Task: estimate the r²SCAN result for hexagonal BaRh3In2 [P6/mmm].
Answer: electric field gradient V_zz at In -17.3 ×10²¹ V/m², In quadrupolar asymmetry parameter η_Q 0.00, abs(C_Q) for In 322 MHz and highest-frequency In NQR line 53.7 MHz

Task: estimate the r²SCAN result for monoclinic ordered CuGeAs1.5P0.5 [C2].
Answer: electric field gradient V_zz at Cu -2.07 ×10²¹ V/m², Cu quadrupolar asymmetry parameter η_Q 0.36, abs(C_Q) for Cu 11.0 MHz, highest-frequency Cu NQR line 5.64 MHz, electric field gradient V_zz at Ge -1.06 ×10²¹ V/m² and Ge quadrupolar asymmetry parameter η_Q 0.52